Calculated properties

formula	symmetry	system	functional	calculated energy gap [eV]
Si3C2Ge	I-4m2, tetragonal	(100) surface, 9.8 Å thick film	DFT-PBEsol	0.00